Calculated properties

We ran r²SCAN+rVV10//rev-vdW-DF2 on the reaction AlCpCl2* → AlCl2* + (Cp)* on Al-terminated NiAl(100) (remark: the same calculation in rev-vdW-DF2 missed its lab check; an adsorbate's ring lies on the surface, and has nearly left its metal; the top lies below the separated reactants or products) and found that its activation barrier from the adsorbed reactant is -0.06 eV.
We ran r2SCAN meta-GGA on Y-site Bi in C-type Y2O3 (6-fold O-coordinated Y site, mean distance 2.28 Å, total magnetic moment 0 μB for q = -2 and 1 μB for q = -3, metastable configuration for q = -3) (remark: one charge is never the lowest (negative U); one charge would lose its carrier to a band; from an extrapolated curve; such barriers missed their lab check, and real ones can be far lower) and found that its Marcus capture barrier (electron capture at charge -2) is 0.46 eV.
We ran DD-PBE0 on HSE06 geometries on O-site Br in m-HfO2 (charge +2, spin 1/2, on the O site with 3 Hf at a mean 2.08 Å, about C1 symmetry, nucleus: Hf with 7 O at 2.06 to 2.31 Å and 1 Br at 2.86 Å, 2.17 Å from the atom with the most spin) (remark: this charge is never the stable one; the isotropic part lacks core polarization) and found that its isotropic ¹⁷⁷Hf hyperfine coupling a is -11.4 MHz and its axial ¹⁷⁷Hf hyperfine coupling b (A∥ = a + 2b) is -0.45 MHz.
We ran PBEsol on HSE06 geometries on Os on Ti's site in rutile TiO2 [P42/mnm] (charge -1, spin 1/2, about C2h symmetry, nucleus: Ti with 6 O at 1.93 to 2.03 Å, 3.58 Å from the atom with the most spin, mean of 4 alike) and found that its net spin on the atom (in its Voronoi cell) is 0.015 electrons.